Calculations on a (010)-oriented MgCoGe₂ surface (Cmcm) with RPBE yield a RPBE ΔE_ads(*N) of 0.09 eV.
Calculations on NaTa₃O₈ (P2₁/c) with hybrid DFT (HSE06) yield a computed E_gap of 5.20 eV.
With r²SCAN+rVV10, we obtain for AgSbTe (C2/m) a density of 6.48 g/cc, an E_hull (compound itself excluded from the hull) of 109 meV atom⁻¹, an E_coh per atom of 2.79 eV/atom and a DOS at E_F of 0.12 per eV per atom.
With DFT (r2SCAN), we obtain for a (112)-oriented L10 MnPt surface an electron work function of 4.41 eV.
Calculations on a (31-1)-oriented Hf₂Ti₂N₃ surface (C2/m) with RPBE yield a RPBE ΔE_ads(*H) of -0.61 eV, an OH adsorption energy (RPBE) of -1.473 eV and a RPBE ΔΔE_ads (H − OH) of 0.87 eV.
Calculations on Cd(NO₃)(OH)·H₂O (Pbca) with hybrid DFT (HSE06) yield a computed smallest direct gap of 5.21 eV.
Calculations on a Cr-for-Si substitution (Cr(Si)) in Cu₂ZnSiTe₃S (Cm) with the study of a defect (r²SCAN, along one configuration coordinate) yield a defect emission linewidth (FWHM) at room temperature of 0.17 eV.
Calculations on a (10-1)-oriented HgIn₄Te₃ surface (P2/c) with r²SCAN+rVV10 yield a surface energy of 0.37 J m⁻².
With r²SCAN+rVV10, we obtain for AgGe₂Sb₃ (Cc) an E_f of 0.14 eV/atom.
With DFT (r2SCAN), we obtain for Au₈Ga (Immm) a net spin moment of 0.00 μB per atom.
Calculations on GeSeS (I2₁2₁2₁) (temperature: 300, carriers: holes, doping: 19) with AMSET in r²SCAN with spin-orbit coupling yield a hole mobility at room temperature (AMSET) of 17 cm²/Vs, a Seebeck coefficient calculated with AMSET at room temperature and a hole concentration of 10¹⁹ cm⁻³ of 344 μV K⁻¹ and an AMSET-calculated p-type power factor maximized over carrier concentration at room temperature of 9.6 μW/(cm K²).
With r²SCAN+U, we obtain for Fe₁₉Si₁₂O₄₈ (P-1) a density of 4.13 g/cc and an E_hull (compound itself excluded from the hull) of 41 meV atom⁻¹.
With hybrid DFT (HSE06), we obtain for WGa15Si8Te8 (C2) a computed E_gap of 0.35 eV.
With DFT (r2SCAN), we obtain for Sc2Co21B6 (Fm-3m) a density of 7.93 g/cc, an E_hull (compound itself excluded from the hull) of 43 meV atom⁻¹, an E_coh per atom of 5.17 eV/atom and a DOS at E_F of 0.85 per eV per atom.
Calculations on the (001) surface of MnSeO3 (Pnma) with r²SCAN+rVV10 yield an ionization energy of 5.42 eV.
With DFT (r2SCAN), we obtain for La4Ge5Si2 (P2/m) a density of 6.17 g/cc, an E_hull (compound itself excluded from the hull) of 24 meV atom⁻¹, an E_coh per atom of 4.83 eV/atom and a DOS at E_F of 0.40 per eV per atom.
Calculations on KPdGa₂Ge (C222₁) with r²SCAN+rVV10 yield a G of 33 GPa and a modulus of elasticity of 85 GPa.
With hybrid DFT (HSE06), we obtain for a neutral S-site vacancy (V(S)) in ordered Mg₀.₅Hg₀.₅S (P-4m2) a total magnetic moment change ΔM upon vacancy formation of 0.00 μ_B.
With r²SCAN+rVV10, we obtain for Bi₂GeO₅ (Cmc2₁) a G of 47 GPa and a modulus of elasticity of 117 GPa.
With hybrid DFT (HSE06), we obtain for Rb3SmP2S8 (P21) (remark: 4f levels left out) a computed E_gap of 3.14 eV.
Calculations on CrGe₁₅Te₈Se₈ (P1) with DFT (r2SCAN) yield a maximum on-site magnetic moment of 3.55 μ_B, a saturation magnetization of 0.06 T and an energy by which FM order is favored over the best competing order of 2 meV per magnetic atom.
With a search for surface states (r²SCAN), we obtain for tolovkite (IrSbS) (P2₁3) a computed surface electronic gap from a semilocal exchange-correlation functional of 0.65 eV.
With r²SCANh, we obtain for PbSi₅₃ (F-43m) an average volume per atom of 20.4 A^3/atom.
Measurements on Ca3Al2P4 (C2/c) find a density of 2.474 g/cm³ (monoclinic, 200 K, calculated from X-ray cell). With hybrid DFT (HSE06), we obtain for Ca₃Al₂P₄ (C2/c) a computed smallest direct gap of 1.92 eV, a density of 2.47 g/cc and an E_hull (compound itself excluded from the hull) of -33 meV atom⁻¹.